aqueous oxidation of the Si-Si bond of SiH2-SiH2 in the ring SiH2(SiH2)4 (a cluster model of amorphous silicon) by peracetic acid, stepwise oxidation mechanism, 3 additional explicit waters, etchant concentration 1 mol/L; r²SCAN-D4/SMD//B3LYP-D4 (remark: this method missed its lab check; in ωB97M-V/SMD it lies below a neighboring minimum, so is no barrier from that side); Gibbs energy of the first transition state relative to the separated reactants (Si-O forms and 3 H transfers, 25 °C): 81.2 kJ/mol
the aqueous cleavage of the Si-O bond of SiF3-OSiH3 (a cluster model of SiO2) by HF2⁻, no further explicit waters, etchant at 1 mol/L, associative path; ωB97M-V/SMD//B3LYP-D4 (remark: this method missed its lab check; no saddle was found, so a constrained structure stands in for it; with so few waters the separated reactants lie too high, so the etchant seems too reactive); Gibbs energy of the first transition state relative to the separated reactants (Si-F forms, 25 °C): 17.9 kJ/mol
aqueous oxidation of the Si-Si bond of Si(OH)-Si at a corner of a ten-atom cage cut from silicon and capped with H, as on a (111) face (a cluster model of silicon) by H2O2 with F⁻, 3 extra explicit H2O, preassociated etchant at 1 mol/L, multistep oxidation; LC-ωPBE-D3(BJ)/SMD//B3LYP-D4 (remark: this method missed its lab check; in ωB97M-V/SMD it lies below a neighboring minimum, so is no barrier from that side); Gibbs energy of the first transition state relative to the separated reactants (Si-O forms and H transfer, 25 °C): 63.4 kJ/mol
Si–Si oxidation reaction between the ClO⁻ anion and the SiF₃–SiH₃ molecular cluster model of silicon in water, stepwise oxidation mechanism, 3 additional explicit waters, etchant concentration 1 mol/L; PBE0-D3(BJ)/SMD//B3LYP-D4 (remark: this method missed its lab check; no saddle was found, so a constrained structure stands in for it); Gibbs energy of the first transition state relative to the separated reactants (Si-O forms and H transfer, 25 °C): 44.2 kJ/mol
the aqueous cleavage of the Si-Si bond of SiF3-SiF3 (a cluster model of silicon) by HF2⁻, 3 further explicit waters, etchant at 1 mol/L, associative path; LC-ωPBE-D3(BJ)/SMD//B3LYP-D4 (remark: this method missed its lab check; no saddle was found, so a constrained structure stands in for it); Gibbs energy of the first transition state relative to the separated reactants (Si-F forms, 25 °C): -9.2 kJ/mol
aqueous-phase scission of the silicon–nitrogen bond in SiF₃-N(CH₃)₂ (a molecular model for SiCN) by the F⁻ ion, 1 M etchant, 3 more waters treated explicitly, associative channel; ωB97M-V/C-PCM//B3LYP-D4 (remark: this method missed its lab check; in ωB97M-V/SMD it lies below a neighboring minimum, so is no barrier from that side); Gibbs energy of the first transition state relative to the separated reactants (Si-F forms, 25 °C): 42.5 kJ/mol; Gibbs energy of the second transition state relative to the separated reactants (Si-O forms, 25 °C): 7.0 kJ/mol; Gibbs energy of the third transition state relative to the separated reactants (3 H transfers, 25 °C): 6.7 kJ/mol
reaction of F⁻ with SiF₃-CH₂F in water that breaks the Si-C bond (cluster model of an as-made or post-plasma low-k film), 1 M etchant, 3 more waters treated explicitly, associative channel; ωB97M-V/C-PCM//B3LYP-D4 (remark: this method missed its lab check; no saddle was found, so a constrained structure stands in for it); Gibbs energy of the first transition state relative to the separated reactants (Si-F forms, 25 °C): 38.4 kJ/mol
the aqueous cleavage of the Al-N bond of Al(OH)2(H2O)-NHAl(OH)2(H2O) (a cluster model of AlN) by HF2⁻ with NH4⁺, 3 further explicit waters, etchant at 1 mol/L, its parts already together, a path on which the metal first binds the new group; ωB97M-V/C-PCM//B3LYP-D4 (remark: this method missed its lab check; includes the metal's uptake of water; the metal may hold too few waters; forms with a further bridge, which can be much lower, were left out); Gibbs energy of the first transition state relative to the separated reactants (Al-F forms, 25 °C): -6.8 kJ/mol; Gibbs energy of the first intermediate relative to the separated reactants (with the bond whole and a new group other than water on the metal, 25 °C): -56.4 kJ/mol; Gibbs energy of the second transition state relative to the separated reactants (Al-F forms, 25 °C): -27.7 kJ/mol
aqueous cleavage of the Ga-O bond of [Ga(OH)3-OSi(OH)3]⁻ (a cluster model of a silicate of Ga) by HF with H3O⁺, 3 more waters included explicitly, 1 mol dm⁻³ etchant with its components already associated, metal first takes up the new ligand; r²SCAN-D4/SMD//B3LYP-D4 (remark: this method missed its lab check; includes the metal's uptake of water; the metal may hold too few waters; forms with a further bridge, which can be much lower, were left out); Gibbs energy of the first transition state relative to the separated reactants (Ga-F forms, 25 °C): -27.5 kJ/mol
the aqueous cleavage of the Ga-N bond of Ga(OH)F(H2O)-NHGa(OH)2(H2O) (a cluster model of GaN) by HF with H3O⁺, 3 further explicit waters, etchant at 1 mol/L, its parts already together, a path on which the metal first binds the new group; r²SCAN-D4/SMD//B3LYP-D4 (remark: this method missed its lab check; in ωB97M-V/SMD it lies below a neighboring minimum, so is no barrier from that side; includes the metal's uptake of water; the metal may hold too few waters; forms with a further bridge, which can be much lower, were left out); Gibbs energy of the first transition state relative to the separated reactants (Ga-F forms, 25 °C): -43.0 kJ/mol
the aqueous cleavage of the Ta-O bond of TaO(OH)2-OTaO(OH)2 (a cluster model of Ta2O5) by HF, 2 further explicit waters, etchant at 1 mol/L, a path on which the metal first binds the new group; r²SCAN-D4/SMD//B3LYP-D4 (remark: this method missed its lab check; in ωB97M-V/SMD it lies below a neighboring minimum, so is no barrier from that side; includes the metal's uptake of water; the metal may hold too few waters; forms with a further bridge, which can be much lower, were left out); Gibbs energy of the first transition state relative to the separated reactants (Ta-F forms and H transfer, 25 °C): -47.1 kJ/mol
In(OH)₂(H₂O)–PH₂ + H2O (aqueous In–P cleavage, InP cluster model), no added explicit waters, c(etchant) = 1 mol dm⁻³, via hydrolysis; PBE0-D3(BJ)/SMD//B3LYP-D4 (remark: this method missed its lab check; includes the metal's uptake of water; the metal may hold too few waters); Gibbs energy of the first transition state relative to the separated reactants (2 H transfers, 25 °C): 91.9 kJ/mol; Gibbs energy of the intermediate relative to the separated reactants (with the bond whole and no new group other than water on the metal, 25 °C): 46.4 kJ/mol; Gibbs energy of the second transition state relative to the separated reactants (In-P breaks, 25 °C): 59.0 kJ/mol
aqueous cleavage of the Ge-O bond of GeH(GeH3)2-OH (a cluster model of germanium) by acid hydrolysis with H3O⁺, 1 M etchant, 3 more waters treated explicitly, associative channel; LC-ωPBE-D3(BJ)/SMD//B3LYP-D4 (remark: this method missed its lab check; no saddle was found, so a constrained structure stands in for it); Gibbs energy of the first transition state relative to the separated reactants (Ge-O forms, 25 °C): 23.3 kJ/mol; Gibbs energy of the second transition state relative to the separated reactants (Ge-O breaks, 25 °C): 27.1 kJ/mol
the aqueous cleavage of the Ge-N bond of GeF3-NHGe(OH)3 (a cluster model of the oxidised surface of a nitride of Ge) by F⁻, 3 further explicit waters, etchant at 1 mol/L, associative path; PBE0-D3(BJ)/SMD//B3LYP-D4 (remark: this method missed its lab check); Gibbs energy of the first transition state relative to the separated reactants (Ge-F forms, 25 °C): 15.1 kJ/mol; Gibbs energy of the first intermediate relative to the separated reactants (adduct, 25 °C): -45.9 kJ/mol; Gibbs energy of the second transition state relative to the separated reactants (Ge-O forms, 25 °C): -26.5 kJ/mol; Gibbs energy of the second intermediate relative to the separated reactants (adduct, 25 °C): -40.2 kJ/mol; Gibbs energy of the third transition state relative to the separated reactants (3 H transfers, 25 °C): -24.7 kJ/mol; Gibbs energy of the third intermediate relative to the separated reactants (adduct, 25 °C): -87.5 kJ/mol
aqueous oxidation of the Si-Si bond of SiF3-SiH2BH3⁻ (a cluster model of boron-doped silicon) by H2O2, stepwise oxidation mechanism, 3 additional explicit waters, etchant concentration 1 mol/L; ωB97M-V/SMD//B3LYP-D4 (remark: this method missed its lab check; in ωB97M-V/SMD it lies below a neighboring minimum, so is no barrier from that side); Gibbs energy of the first transition state relative to the separated reactants (Si-O forms and H transfer, 25 °C): 54.6 kJ/mol
the aqueous cleavage of the Si-O bond of Si(NH2)2(OH)-OSiH3 (a cluster model of silicon oxynitride) by HF with H3PO4, 3 further explicit waters, etchant at 1 mol/L, its parts already together, associative path; r²SCAN-D4/SMD//B3LYP-D4 (remark: this method missed its lab check; no saddle was found, so a constrained structure stands in for it); Gibbs energy of the first transition state relative to the separated reactants (Si-F forms, 25 °C): -6.0 kJ/mol